Calculated properties

1. Au3 Cr1 Ni4 (I4/mmm, No. 139), in the unit cell of CrPt4Au3: PBEsol+DMFT largest lasting magnetic moment of any d shell in the paramagnetic regime 4.397 μB, largest instantaneous d-shell moment m_inst 4.474 μB
2. Hf1 Pb3 S10 V1 (P3m1, No. 156), in the unit cell of HfVSn3S10: PBEsol+DMFT largest lasting magnetic moment of any d shell in the paramagnetic regime 1.349 μB, largest instantaneous d-shell moment m_inst 2.118 μB, quasiparticle mass enhancement 1/Z 2.131
3. Al5 Co2 Pt1 (I4/mmm, No. 139): PBEsol+DMFT largest lasting magnetic moment of any d shell in the paramagnetic regime 0.180 μB, largest instantaneous d-shell moment m_inst 1.301 μB, quasiparticle mass enhancement 1/Z 1.273
4. Al2 Ti2 W1 (C2/m, No. 12): PBEsol+DMFT largest lasting magnetic moment of any d shell in the paramagnetic regime 0.143 μB, largest instantaneous d-shell moment m_inst 1.633 μB, quasiparticle mass enhancement 1/Z 1.142
5. cubic CaRuO3: PBEsol+DMFT largest lasting magnetic moment of any d shell in the paramagnetic regime 1.032 μB, largest instantaneous d-shell moment m_inst 1.763 μB, quasiparticle mass enhancement 1/Z 2.213
6. Mo1 Ni4 (R-3m, No. 166): PBEsol+DMFT largest lasting magnetic moment of any d shell in the paramagnetic regime 0.339 μB, largest instantaneous d-shell moment m_inst 1.745 μB, quasiparticle mass enhancement 1/Z 2.081
7. Mo3 Ni2 O8 (P6_3mc, No. 186), +2% strain along the [0001] axis, no transverse cell relaxation: PBEsol+DMFT (remark: doubtful: a label or description may not fit the structure that was computed) largest lasting magnetic moment of any d shell in the paramagnetic regime 1.878 μB, largest instantaneous d-shell moment m_inst 1.926 μB
8. Fe2 Pb1 Si1 (P4/mmm, No. 123): PBEsol+DMFT largest lasting magnetic moment of any d shell in the paramagnetic regime 1.229 μB, largest instantaneous d-shell moment m_inst 2.017 μB, quasiparticle mass enhancement 1/Z 2.942